DFT results

| compound | space group | system | theory | tensile surface stress averaged over directions [N/m] |
|---|---|---|---|---|
| HfTi2Pd4Sb4 | I-42m, tetragonal | (101)-oriented surface, terminated by half a layer of Sb, with Pd beneath | r2SCAN meta-GGA | 1.2 |
| SrMo6S8 | R-3, rhombohedral | (10-11)-oriented surface, terminated by half a layer of Sr, with S beneath | r2SCAN meta-GGA | -0.1 |
| W4Mo5 | I4/mmm, tetragonal | (310)-oriented surface, W2Mo-terminated, with 3 Mo beneath | r2SCAN meta-GGA | 3.0 |
| Eu3Cu2Zn2P4 | P-3m1 | (0001) surface, ending in Zn over P | r2SCAN meta-GGA | 0.9 |
| CuMg9O10 | C2/m, monoclinic | (113)-oriented surface, CuMg9O10-terminated, with CuMg9O10 beneath | r2SCAN meta-GGA | 4.5 |
| BaRu2P2 | I4/mmm | (101) surface, ending in P over Ru | r2SCAN meta-GGA | 0.9 |
| LuV2O6 | P-1, triclinic | (001)-oriented surface, O-terminated, with O and V beneath | r2SCAN+U | 0.8 |
| GdRu2P2 | I4/mmm | (103) surface, ending in Ru over P | r2SCAN meta-GGA | 1.2 |